DFT results

* MoF4 (molybdenum tetrafluoride) (space group No. 69): r²SCAN+U+rVV10 volume 13 Å³/atom
* ScTi9N9 (space group No. 2): DFT-r2SCAN electrons per atom (filled shells, Sc 3d) 1.6, band centre from the Fermi level (filled shells, Sc 3d) -4.31 eV, electrons per atom (filled shells, Ti 3d) 2.5, band centre from the Fermi level (filled shells, Ti 3d) -3.61 eV, electrons per atom (filled shells, N 2p) 4.2, band centre from the Fermi level (filled shells, N 2p) -5.41 eV
* TiNiRhIn (space group No. 119): DFT-r2SCAN electrons per atom (filled shells, In 5s) 1.2, band centre from the Fermi level (filled shells, In 5s) -6.95 eV, electrons per atom (filled shells, In 5p) 2.5, band centre from the Fermi level (filled shells, In 5p) -3.56 eV
* Ag14AlSi (space group Amm2): DFT-r2SCAN mean Bader basin volume (Ag) 17.3 Å³, mean Bader basin volume (Al) 11.8 Å³, mean Bader basin volume (Si) 17.8 Å³
* ZrTiSi2 (space group No. 11): DFT-r2SCAN elastic constant (C44) 146 GPa, elastic constant (C55) 95.3 GPa, elastic constant (C66) 87.7 GPa, elastic constant (C15) -9.5 GPa, elastic constant (C25) 5.5 GPa, elastic constant (C35) -9.7 GPa
* Rb6OsF12 (space group R-3): DFT-HSE06 computed band gap 0.1 eV
* K2PmYS4 (space group P2/m): r²SCAN+rVV10 volume 26 Å³/atom
* ScGaAl2O6 (space group No. 15): DFT-r2SCAN field gradient Vzz (Sc) 2.83 ×10²¹ V/m², field gradient's asymmetry (Sc) 0.45, quadrupole coupling size (Sc) 15.1 MHz, highest NQR line (Sc) 3.16 MHz, field gradient Vzz (Ga) -8.11 ×10²¹ V/m², field gradient's asymmetry (Ga) 0.35